{"compound": "ordered NpAs0.75P0.25", "space_group": "Im-3m", "method": "MACE-MPA-0 (machine-learned potential)", "volume per atom [Å3/atom]": 20.9}
{"compound": "BiYO2I2", "space_group": "P4mm", "method": "HSE06+D3", "calculated band gap [eV]": 2.67}
{"compound": "Al3Cu4Ir3", "space_group": "P2/m", "system": "(100) face, 5.6 Å thick", "method": "r2SCAN+SOC", "remark": "doubtful: it includes the strain energy of another functional's geometry", "E_surf [J/m^2]": 1.97}
{"compound": "Ni5LiCs4S8", "space_group": "Cm", "system": "two solute atoms far from each other", "method": "HISS", "remark": "doubtful", "net spin magnetisation per cell [μ_B]": 2}
{"compound": "Cs2Sr2STe2", "space_group": "C2/m", "method": "r²SCAN", "length of lattice vector a [Å]": 16.73, "b lattice parameter [Å]": 5.159, "unit cell dimension c [Å]": 8.932, "ρ_calc [g/cm³]": 3.682, "average nearest-neighbour interatomic distance [Å]": 3.148, "interaxial angle β in the conventional cell [°]": 121.6}
{"compound": "PdPt4Fe5", "space_group": "P4/mmm", "method": "PBEsol", "polycrystalline transverse sound velocity [km/s]": 2.734, "Debye temperature from elastic wave velocities [K]": 382.7}
{"compound": "BeMgSe2", "space_group": "Cm", "system": "neutral missing Se atom (next to 1 Be), pure-element reservoirs, 48-atom supercell", "method": "r2SCAN+D4", "remark": "doubtful: it includes the strain energy of another functional's geometry", "formation energy E_f [eV]": 4.26}
{"compound": "ordered CdSn2Se2.5S0.5", "space_group": "Cmmm", "method": "rev-vdW-DF2", "volume per atom [Å3/atom]": 25.8}
{"compound": "Sn4AuRb3", "space_group": "Pmmn", "system": "(100) face, 10.6 Å thick", "method": "LDA", "remark": "doubtful: it includes the strain energy of another functional's geometry", "E_surf [J/m^2]": 0.30}
{"compound": "CuAgO2", "space_group": "P21/c", "system": "(010) face, 8.2 Å thick", "method": "PBEsol", "WF [eV]": 5.80}
{"compound": "Zn5Se3Te2", "space_group": "R3m", "method": "HSEsol", "calculated smallest direct gap [eV]": 1.253}
{"compound": "IrSc3O7", "space_group": "C2221", "method": "LDA", "remark": "not the ground state", "density of states within about 0.4 eV of the Fermi energy [states/eV per atom]": 0.462, "spin polarisation in the vicinity of the Fermi level [%]": -11.47, "largest single-site spin moment (m_max) [μ_B]": 0.745}
{"compound": "Cu5Ag2", "space_group": "I4/mmm", "system": "(100) face, 5.5 Å thick", "method": "HSE06", "remark": "doubtful: it includes the strain energy of another functional's geometry", "E_surf [J/m^2]": 1.20}
{"compound": "InSbSe3", "system": "neutral missing Sb atom in a sheet, pure-element reservoirs, 35-atom supercell", "method": "r²SCAN", "formation energy E_f [eV]": 1.71}
{"compound": "LiCs2Sb", "space_group": "Cmcm", "method": "HSE06", "volume per atom [Å3/atom]": 44.1}
{"compound": "BiPdCa", "space_group": "Pnma", "system": "(100) face, 3.7 Å thick", "method": "PBEsol+DMFT", "largest screened d-shell local moment in the paramagnetic phase [μ_B]": 0.015, "largest instantaneous d-electron local moment [μ_B]": 0.586, "quasiparticle mass renormalisation": 1.007}
{"compound": "Sc4AsTeSe3", "space_group": "Cm", "method": "HSE06", "density of states within about 0.4 eV of the Fermi energy [states/eV per atom]": 0.276, "formation energy referenced to the I4/m phases of Sc4AsSe4 and Sc4AsTe4 [meV atom⁻¹]": 22.51}
{"compound": "tantalum disilicide", "space_group": "P3212", "system": "Ta-site Mo, 1-in-9 replacement", "method": "r²SCAN", "energy of substitution [eV]": 0.18}
{"compound": "stannite CdCu2SiTe4", "space_group": "I-42m", "system": "Cu-site Bi, 1-in-8 replacement", "method": "HSE06", "remark": "doubtful: it includes the strain energy of another functional's geometry", "energy of substitution [eV]": 3.48}
{"compound": "PdMgCa", "space_group": "Pnma", "method": "PET-OMAD-S (machine-learned potential)", "volume per atom [Å3/atom]": 21.8}
{"compound": "ordered Hf0.25Zr0.75S2", "space_group": "P2/m", "system": "nanosheet, N = 2 layers", "method": "r2SCAN+D3(BJ)", "average nearest-neighbour interatomic distance [Å]": 2.554, "vertical distance between the top and bottom atoms [Å]": 8.756, "average spacing between neighboring layers [Å]": 5.866}
{"compound": "WHfSi2C4", "space_group": "P3m1", "system": "Si-site In (site 1 of 2), 1-in-8 replacement", "method": "r²SCAN", "density of states within about 0.4 eV of the Fermi energy [states/eV per atom]": 0.322}
{"compound": "Mg2Pt3Al", "space_group": "Cmmm", "system": "Li substituting for Mg (site 3 of 3), 1 in 12", "method": "r²SCAN", "energy of substitution [eV]": 0.27}
{"compound": "Ba2GeO2Te2", "space_group": "P21/m", "system": "(010) surface, 15.9 Å film", "method": "HSE03", "calculated smallest direct gap [eV]": 1.710}